Simulation summary

Q: What does DFT (r2SCAN) give for monoclinic NaMg3H2As3O12 [C2/c]?
A: The single-crystal elastic constant C11 is 163 GPa, the single-crystal elastic constant C12 is 44.7 GPa, the single-crystal elastic constant C13 is 65.6 GPa, the single-crystal elastic constant C22 is 190 GPa, the single-crystal elastic constant C23 is 64.6 GPa and the single-crystal elastic constant C33 is 190 GPa.

Task: estimate the DFT (r2SCAN) result for Ti2WMoC3 [Cm].
Answer: single-crystal elastic constant C11 430 GPa, single-crystal elastic constant C12 150 GPa, single-crystal elastic constant C13 167 GPa, single-crystal elastic constant C22 450 GPa, single-crystal elastic constant C23 112 GPa and single-crystal elastic constant C33 550 GPa

Task: estimate the DFT (r2SCAN) result for Na2AlSi3O8(OH) [P-1].
Answer: single-crystal elastic constant C44 40.1 GPa, single-crystal elastic constant C55 39.4 GPa, single-crystal elastic constant C66 34.4 GPa, single-crystal elastic constant C14 -5.0 GPa, single-crystal elastic constant C15 6.0 GPa and single-crystal elastic constant C16 8.8 GPa

Task: estimate the DFT (r2SCAN) result for tetragonal InAu4La2Si3 [P-4m2].
Answer: single-crystal elastic constant C11 157 GPa, single-crystal elastic constant C12 58.6 GPa, single-crystal elastic constant C13 96.4 GPa, single-crystal elastic constant C33 145 GPa, single-crystal elastic constant C44 44.3 GPa and single-crystal elastic constant C66 44.5 GPa

Q: What does DFT (r2SCAN) give for tetragonal AgPtRu [P4/nmm]?
A: The single-crystal elastic constant C11 is 425 GPa, the single-crystal elastic constant C12 is 86.1 GPa, the single-crystal elastic constant C13 is 141 GPa, the single-crystal elastic constant C33 is 266 GPa, the single-crystal elastic constant C44 is 74.6 GPa and the single-crystal elastic constant C66 is 69.3 GPa.

Q: What does r2SCAN+rVV10 give for orthorhombic MnCuSb2Se5 [Cmc2_1]?
A: The single-crystal elastic constant C44 is 15.2 GPa, the single-crystal elastic constant C55 is 20.7 GPa and the single-crystal elastic constant C66 is 15.8 GPa.

Q: What does r2SCAN+rVV10 give for BaSrMnSe3 [Cmcm] (remark: elastically unstable)?
A: The single-crystal elastic constant C44 is -11.5 GPa, the single-crystal elastic constant C55 is 25.9 GPa and the single-crystal elastic constant C66 is 31.5 GPa.

Q: What does r2SCAN+rVV10 give for trigonal Zr3Te4S2 [P3m1]?
A: The single-crystal elastic constant C11 is 92.0 GPa, the single-crystal elastic constant C12 is 20.2 GPa, the single-crystal elastic constant C13 is 10.3 GPa, the single-crystal elastic constant C33 is 36.2 GPa, the single-crystal elastic constant C44 is 11.9 GPa and the single-crystal elastic constant C14 is 3.8 GPa.

Task: estimate the DFT (r2SCAN) result for monoclinic TlB3O5 [C2/c].
Answer: single-crystal elastic constant C44 43.6 GPa, single-crystal elastic constant C55 63.4 GPa, single-crystal elastic constant C66 82.0 GPa, single-crystal elastic constant C15 -58.4 GPa, single-crystal elastic constant C25 -27.2 GPa and single-crystal elastic constant C35 -34.6 GPa

Task: estimate the DFT (r2SCAN) result for tetragonal PtIr2Ni [P4mm].
Answer: single-crystal elastic constant C11 544 GPa, single-crystal elastic constant C12 158 GPa, single-crystal elastic constant C13 203 GPa, single-crystal elastic constant C33 369 GPa, single-crystal elastic constant C44 176 GPa and single-crystal elastic constant C66 141 GPa

Q: What does DFT (r2SCAN) give for monoclinic InCo2Y4Ge4 [C2/m]?
A: The single-crystal elastic constant C11 is 186 GPa, the single-crystal elastic constant C12 is 62.8 GPa, the single-crystal elastic constant C13 is 26.3 GPa, the single-crystal elastic constant C22 is 171 GPa, the single-crystal elastic constant C23 is 59.3 GPa and the single-crystal elastic constant C33 is 180 GPa.

Task: estimate the DFT (r2SCAN) result for monoclinic Tm5B2O6F9 [C2/c].
Answer: single-crystal elastic constant C44 79.6 GPa, single-crystal elastic constant C55 58.3 GPa, single-crystal elastic constant C66 64.9 GPa, single-crystal elastic constant C15 17.0 GPa, single-crystal elastic constant C25 -12.5 GPa and single-crystal elastic constant C35 -7.7 GPa

Q: What does r2SCAN+rVV10 give for monoclinic AgO2F [P2_1]?
A: The single-crystal elastic constant C11 is 71.3 GPa, the single-crystal elastic constant C12 is 31.0 GPa, the single-crystal elastic constant C13 is 27.1 GPa, the single-crystal elastic constant C22 is 41.8 GPa, the single-crystal elastic constant C23 is 25.5 GPa and the single-crystal elastic constant C33 is 39.2 GPa.

Q: What does r2SCAN+rVV10 give for monoclinic XeNO3F [P2_1/c]?
A: The single-crystal elastic constant C44 is 9.2 GPa, the single-crystal elastic constant C55 is 6.4 GPa, the single-crystal elastic constant C66 is 10.2 GPa, the single-crystal elastic constant C15 is 0.2 GPa, the single-crystal elastic constant C25 is -1.9 GPa and the single-crystal elastic constant C35 is -0.7 GPa.

Task: estimate the DFT (r2SCAN) result for monoclinic SnAu4Ag [C2/m].
Answer: single-crystal elastic constant C44 26.5 GPa, single-crystal elastic constant C55 11.1 GPa, single-crystal elastic constant C66 23.2 GPa, single-crystal elastic constant C15 0.9 GPa, single-crystal elastic constant C25 -1.3 GPa and single-crystal elastic constant C35 6.9 GPa

Task: estimate the r2SCAN+rVV10 result for BaRh2F12 [P-1].
Answer: single-crystal elastic constant C11 60.7 GPa, single-crystal elastic constant C12 17.5 GPa, single-crystal elastic constant C13 18.2 GPa, single-crystal elastic constant C22 50.0 GPa, single-crystal elastic constant C23 16.9 GPa and single-crystal elastic constant C33 46.9 GPa